Computed values

* ScPt2Pb (#225): r2SCAN minimum optical phonon frequency ω_min at the Γ point (imaginary modes negative) 45.54 cm^-1